Computed values

PBEsol predicts that Ru2 Si2 Zr1 (space group I4/mmm, no. 139) has a resistivity ρ at 300 K of 22.2 uOhm cm. PBEsol predicts that Ba2CuRhN2 (space group Pmmm) has a resistivity ρ at 300 K of 15.3 uOhm cm. PBEsol gives Os1 P1 Zr1 (space group P-62m, no. 189) a resistivity ρ at 300 K of 170.0 uOhm cm. PBEsol predicts that SrTl3 (space group P63/mmc) has a resistivity ρ at 300 K of 42.1 uOhm cm. PBEsol gives MAX-phase Hf2SnN a resistivity ρ at 300 K of 15.2 uOhm cm. PBEsol gives Nb2CS MAX phase (space group P63/mmc) a resistivity ρ at 300 K of 27.4 uOhm cm. r²SCAN predicts that Nb1 Pb1 S2 (space group P-6m2, no. 187) has a resistivity ρ at 300 K of 21.3 uOhm cm. r²SCAN gives gamma-CuTi-type TiAg a resistivity ρ at 300 K of 10.4 uOhm cm. r²SCAN gives B1 Be2 Si1 Zr2 (space group Pmmn, no. 59) a resistivity ρ at 300 K of 13.7 uOhm cm. PBEsol gives In1 Li3 (space group P4/mmm, no. 123) a resistivity ρ at 300 K of 17.2 uOhm cm. r²SCAN predicts that C1 La1 Rh3 (space group Pm-3m, no. 221) has a resistivity ρ at 300 K of 31.1 uOhm cm. PBEsol gives H2 Li1 Ni1 (space group P4/mmm, no. 123) a resistivity ρ at 300 K of 8.2 uOhm cm. r²SCAN predicts that Sc3Be2Si2As (space group R-3m) has a resistivity ρ at 300 K of 18.3 uOhm cm. r²SCAN predicts that YRu2As2 (space group I4/mmm) has a resistivity ρ at 300 K of 34.1 uOhm cm. r²SCAN gives Ge1 Hf2 Te2 (space group P-3m1, no. 164) a resistivity ρ at 300 K of 26.5 uOhm cm. PBEsol predicts that Lu2AsBr2 (space group P-3m1) has a resistivity ρ at 300 K of 29.7 uOhm cm.